Formula	Symmetry	Case	Functional	Remark	Result
CoNi₇	Fm3̄m	-	AM05	-	DOS within ~0.2 eV of E_F 1.563 states/eV per atom; spin polarisation of the electronic states near the Fermi level -80.45 %; highest spin magnetic moment among all atomic sites 1.627 μB
hexagonal ZrO	P-62m	at 10 GPa	DFT-HSE06	-	DOS within ~0.2 eV of E_F 0.015 states/eV per atom
Ta₇Ir	Im3̄m	-	DFT-r2SCAN	-	DOS within ~0.2 eV of E_F 0.860 states/eV per atom; Voigt–Reuss–Hill shear modulus 51.90 GPa; Hill Young's modulus E_H 144.6 GPa; elastic stiffness c11 318.3 GPa; elastic stiffness c12 177.6 GPa; elastic stiffness c44 42.27 GPa
V2Cu3Ni3	Pmmm	+3.6% uniaxial strain along [010]	DFT-r2SCAN	-	DOS within ~0.2 eV of E_F 0.778 states/eV per atom; spin polarisation of the electronic states near the Fermi level 82.10 %; highest spin magnetic moment among all atomic sites 1.695 μB
CaMgCoGa₂	P4/mmm	-	DFT-PBEsol	-	DOS within ~0.2 eV of E_F 0.749 states/eV per atom; spin polarisation of the electronic states near the Fermi level -0.92 %; highest spin magnetic moment among all atomic sites 0.137 μB
Co₃Pd₂Ge₃	P3m1	-	DFT-r2SCAN	-	DOS within ~0.2 eV of E_F 0.716 states/eV per atom; spin polarisation of the electronic states near the Fermi level -56.74 %; highest spin magnetic moment among all atomic sites 1.622 μB
V₆GaFe	Pm3̄	-	DFT-r2SCAN	-	DOS within ~0.2 eV of E_F 0.840 states/eV per atom
AuAg₂SnBi	P3m1	-	DFT-HSE06	-	DOS within ~0.2 eV of E_F 0.388 states/eV per atom
InGa₄P₂N₂Sb	Cm	at a pressure of 5 GPa	DFT (LDA)	-	DOS within ~0.2 eV of E_F 0.100 states/eV per atom
PdTaF₆	Fm3̄m	-	DFT-PBEsol	-	DOS within ~0.2 eV of E_F 1.026 states/eV per atom
1T-NbTe2	P-3m1	-2.4% uniaxial strain along [11-20], other dimensions held	rVV10	-	DOS within ~0.2 eV of E_F 0.702 states/eV per atom; average Fermi velocity 4.244 10⁵ m/s; elastic strain energy 4.978 meV/atom; uniaxial tensile stress (negative in compression) -2.436 GPa
titanium monophosphide (TiP)	Fm3̄m	-	WC	-	DOS within ~0.2 eV of E_F 0.635 states/eV per atom; average Fermi velocity 5.255 10⁵ m/s
W₂CoAg	Pmm2	-	revTPSS	-	DOS within ~0.2 eV of E_F 0.827 states/eV per atom; average Fermi velocity 3.236 10⁵ m/s
Fe₂Pd₂Ni₃	C2/m	(001)-plane biaxial strain: +0.8%	DFT-PBEsol	-	DOS within ~0.2 eV of E_F 0.982 states/eV per atom; spin polarisation of the electronic states near the Fermi level -70.74 %; highest spin magnetic moment among all atomic sites 2.834 μB; elastic strain energy 1.231 meV/atom; ⟨σ_∥⟩ (tension positive) 2.116 GPa
V₂IrRh	Cmmm	applied [100]–[001] shear of +1.8%	DFT-HSE06	-	DOS within ~0.2 eV of E_F 0.226 states/eV per atom
Al₃Te₂Se₂	C2/m	(100)-plane biaxial strain: +1.5%	DFT-PBEsol	-	DOS within ~0.2 eV of E_F 0.227 states/eV per atom; elastic strain energy 3.270 meV/atom; ⟨σ_∥⟩ (tension positive) 1.510 GPa
Pt₅Cu₃	R3̄m	-	DFT-PBEsol	doubtful	DOS within ~0.2 eV of E_F 0.620 states/eV per atom
Mg₂Ir₂Ga₃	C2/m	(001)-plane biaxial strain: -2.4%	DFT-r2SCAN	-	DOS within ~0.2 eV of E_F 0.324 states/eV per atom; ⟨σ_∥⟩ (tension positive) -3.686 GPa
α-arsenic	-	+4.5% [112̄0] uniaxial strain, lateral dimensions fixed	DFT (LDA)	doubtful: the k-mesh, or the interpolation on it, may be too coarse	DOS within ~0.2 eV of E_F 0.076 states/eV per atom
Mg₅Ag₃	Cmmm	-	DFT-PBEsol	-	DOS within ~0.2 eV of E_F 0.285 states/eV per atom
Nb₃CrAl₂C₂	P3m1	-	HSEsol	-	DOS within ~0.2 eV of E_F 0.300 states/eV per atom
Y4SnGeSe2	P2/m	-	vdW-DF3-opt2	-	DOS within ~0.2 eV of E_F 0.262 states/eV per atom
TiMn₄Al	F4̄3m	(111) biaxial strain, ε_∥ = -4.5%, ε_⊥ = 0	DFT-PBEsol	-	DOS within ~0.2 eV of E_F 1.112 states/eV per atom; elastic strain energy 92.19 meV/atom; ⟨σ_∥⟩ (tension positive) -30.14 GPa
ZrNiAs	Cmcm	(001)-plane biaxial strain: +0.8%	rev-vdW-DF2	-	DOS within ~0.2 eV of E_F 0.872 states/eV per atom; elastic strain energy 1.198 meV/atom; ⟨σ_∥⟩ (tension positive) 1.317 GPa